r2SCAN meta-GGA run on amorphous GaZnO_x (Ga/Zn = 1/1), O atom (bonded to 1 Ga and 2 Zn at 1.79 to 1.99 Å), defect-free quenched configuration #4 (remark: such values missed their lab check; a learned potential made the glass; the sign means little, as η is near 1) finished: quadrupole coupling C_Q of ¹⁷O = 5.12 MHz, field-gradient asymmetry η = 0.95